First-principles data

With HSE06, we obtain for the (11-20) surface of GeSi5C2 (space group P3m1) (8.4 Å film) (remark: doubtful: this k-mesh is coarse for a metal) an electron affinity of 4.4 eV. Calculations on a neutral Cu vacancy (V_Cu) (13-fold site) in tetragonal Sn2Cu5Sc (space group #123) (32-atom cell, from the pure elements) with r2SCAN yield a formation energy of -0.2 eV. Calculations on Be substituting for Zn in ZnSnPAs (space group I212121) (1 in 8) with HSE06 yield a theoretical widest gap near the Fermi level of 1.266 eV and a theoretical gap between filled and empty levels of 1.266 eV. Calculations on Na2SnBr4 (space group Cmmm) with PBEsol+D3(BJ) yield a theoretical widest gap near the Fermi level of 2.517 eV and a theoretical gap between filled and empty levels of 2.517 eV. Calculations on hexagonal Ca3Sb2P (space group #173) with r2SCAN yield a reflectance at 589 nm of 34.11 %, a refractive index at 589 nm of 3.729, an extinction coefficient at 589 nm of 0.524, a refractive index at 193 nm of 1.613 and an extinction coefficient at 193 nm of 1.731. With EAM (force field), we obtain for the (100) surface plane of orthorhombic NiZr3 (space group #63) (8.0 Å film) a surface energy of 1.8 J/m2. With HSE06, we obtain for a Bi atom occupying a Cd lattice site (Bi_Cd) (site 2 of 2) in tetragonal ordered Cd0.75Hg0.25Te (space group #121) (1 in 15) a theoretical widest gap near the Fermi level of 1.236 eV and a theoretical gap between filled and empty levels of 0.000 eV. Experiment gives Cd0.75Hg0.25Te (alloy, F-43m) an optical gap of 1.03 eV (film, electrodeposited, annealed at 300 C, optical absorption). With r2SCAN, we obtain for FePb2 (space group I4/mcm) a density of 11.35 g/cm³, a mean distance to the nearest neighbour of 2.906 Å, a lattice constant a of 7.071 Å, a lattice constant c of 5.505 Å and a mean distance from Pb to its 15 nearest neighbours of 3.403 Å.